At the vdW-DF-C09 level, TiMo5N6 (I4/mmm, #139) (remark: doubtful: it includes the strain energy of another functional's geometry) shows a MoN–TiN mixing energy (Pm-3m endmembers as reference) of -32.93 meV atom⁻¹.